[r2SCAN] tetragonal AlMn2O6 (P42/mnm): formation enthalpy = -2.18 eV per atom
[HSE06+D3] CuIn4SbF20 (P-1): formation enthalpy = -2.37 eV per atom
[r2SCAN] monoclinic Pd3NiGeSb3 (Pm): formation enthalpy = -0.34 eV per atom
[r2SCAN] orthorhombic AuNi3La4 (Pmm2): formation enthalpy = -0.40 eV per atom